Computed values

inverse perovskite La3SnN; r2SCAN meta-GGA; density 6.83 g/cm³; energy above competing phases -39 meV/atom; cohesive energy 5.11 eV/atom; states at Fermi level 0.63 per eV per atom
trigonal CsMg6Ti11Cd3ZnB30 (P31m); DFT (PBEsol); density 4.12 g/cm³; energy above competing phases 59 meV/atom; states at Fermi level 0.19 per eV per atom
trigonal Sc2Zr2Tl4C3 (P-3m1), (0001) surface plane; r2SCAN meta-GGA; work function 3.32 eV
CsSbSe2 (P-1); r²SCAN+rVV10; energy of formation -0.85 eV/atom
monoclinic LiB4N4 (C2/m); r²SCAN+rVV10; volume 9.1 Å³/atom
tetragonal PbYO (P4/nmm), (001) surface plane; r2SCAN meta-GGA (remark: on the Y side of (001), nearest to Y); barrier to splitting gaseous H2 in r2SCAN 0.14 eV
orthorhombic Rb2HgCd2Te4 (Ibam); r²SCAN+rVV10; energy of formation -0.73 eV/atom
Cu4Te5S (Pmmn); r2SCAN meta-GGA; density 6.57 g/cm³; energy above competing phases 96 meV/atom; cohesive energy 3.01 eV/atom; states at Fermi level 0.56 per eV per atom